At the DFT (PBEsol) level, SrMoF₆ in I4/m, no. 87 shows a volume of 20.5 Å³/atom.
At the AM05+U level, TiPd₂O₆ in P3̄1m, no. 162 (lattice parameters set to ZrPd₂O₆ values) (remark: doubtful) shows a mean electronic relative permittivity of 15.61 and a long-wavelength refractive index (mean over directions) of 3.951.